Computed values

| compound | system | functional | ⁷³Ge NQCC (eQV_zz/h) [MHz] | EFG asymmetry parameter η | site spin magnetisation (Voronoi-cell integration) [electrons] | site-projected net spin of s character (PAW sphere) [electrons] | Np↑ − Np↓ in the atom's PAW sphere [electrons] |
|---|---|---|---|---|---|---|---|
| α-quartz germanium(IV) oxide | Al dopant on a Ge site neighboring a Si dopant on a Ge site, charge +1, spin 1, about C1 symmetry, nucleus: Ge with 4 O at 1.71 to 1.86 Å, 1.86 Å from the atom with the most spin | HSE06 | -57.9 | 0.18 | -0.011 | -0.004 | -0.012 |